{"compound": "B at the Σ3 (112)[1-10] symmetric tilt grain boundary of bcc Mo", "system": "substituting for Mo 1.4 Å from the boundary plane, one solute atom per 0.73 nm²", "method": "r2SCAN", "remark": "this method missed its lab check", "energy change on moving the solute from an interstitial site in bulk Mo to the segregation site [eV]": -0.23}
{"compound": "nitrogen at the coincidence-lattice interface of molybdenum (110) with the oxygen-terminated (0001) face of α-quartz SiO2", "system": "one solute atom per 1.19 nm², matched at 17:6 surface cells, rotated by 4.7°, SiO2 strained by -0.9% and -4.3%", "method": "RPBE", "remark": "not checked against measurements; an idealized interface, with no sites tried inside the SiO2; the partner has distorted", "minimum segregation energy over all sites, relative to an interstitial site in bulk Mo (negative if bound) [eV]": -1.53}
{"compound": "N segregant at the coincidence interface between Mo(110) and β-Si3N4(0001)", "system": "substituting for Mo 0.8 Å from the interface plane, one solute atom per 1.05 nm², matched at 15:2 surface cells, rotated by 19.5°, Si3N4 strained by 3.6% and 1.5%", "method": "r2SCAN", "remark": "not checked against measurements; an idealized interface, with no sites tried inside the Si3N4; the solute relaxes over 1 Å off that site", "energy change on moving the solute from an interstitial site in bulk Mo to the segregation site [eV]": -0.87}
{"compound": "H at the coincidence interface of Mo(110) with Ti(0001)", "system": "one solute atom per 1.05 nm², matched at 15:14 surface cells, rotated by 0.4°, Ti strained by 1.4% and -0.6%", "method": "r2SCAN", "remark": "not checked against measurements; an idealized interface, with no sites tried inside the Ti; the partner has distorted", "minimum segregation energy over all sites, relative to an interstitial site in bulk Mo (negative if bound) [eV]": -1.36}